DFT results

* amorphous InGaZnO$_4$ (a-InGaZnO$_4$), Zn atom (bonded to 4 O at 1.90 to 2.10 Å), pristine structure from quench run 3: HSE06 on r2SCAN geometries (remark: such values missed their lab check; a learned potential made the glass) quadrupole coupling C_Q of ⁶⁷Zn -22.1 MHz